DFT results

r²SCAN gives Ba8AuGe2 (C2/m) a dNN(Ba–Ge) of 3.32 Å and a dNN(Ba–Au) of 3.37 Å.

r²SCAN predicts that tetragonal Ba2Rh4Sb3As (P-4m2, no. 115) has a number of electrons in occupied 5p states per Sb atom of 3.6, an EF-referenced center of mass of the occupied Sb 5p partial DOS of -3.45 eV, a number of electrons in occupied 4s states per As atom of 1.7, an EF-referenced center of mass of the occupied As 4s partial DOS of -11.11 eV, a number of electrons in occupied 4p states per As atom of 3.7 and an EF-referenced center of mass of the occupied As 4p partial DOS of -3.40 eV.

r2SCAN+U gives monoclinic Li2CuNiO4 (C2/c, no. 15) a mean atomic volume of 8.8 A^3/atom.

r2SCAN+rVV10 gives monoclinic C5H7NO5S (P21/c, no. 14) a nitrogen electric field gradient (Vzz) of 2.59 ×10²¹ V/m², an electric field gradient asymmetry η at the nitrogen nucleus of 0.79, a magnitude of CQ(N) of 1.28 MHz, a N NQR frequency ν_NQR (highest line) of 1.21 MHz, a sulfur electric field gradient (Vzz) of 4.80 ×10²¹ V/m² and an electric field gradient asymmetry η at the sulfur nucleus of 0.45.

r²SCAN gives TiVNi (P4/nmm) a Re εr at 633 nm wavelength of 3.8 and an imaginary part of the dielectric constant at a wavelength of 633 nm of 25.

r2SCAN+rVV10 predicts that monoclinic Ba2CdBr6 (P21/c, no. 14) has a dNN(Cd–Br) of 2.71 Å and a dNN(Ba–Br) of 3.25 Å.

r2SCAN+rVV10 predicts that KCuHgBr4 (P21/m) has an average Bader volume of K of 23.3 Å³, an average Bader volume of Cu of 13.0 Å³, an average Bader volume of Hg of 22.6 Å³ and an average Bader volume of Br of 34.9 Å³.

r²SCAN gives Hf2RuPt5 (Pbam) a Re εr at 633 nm wavelength of 13 and an imaginary part of the dielectric constant at a wavelength of 633 nm of 23.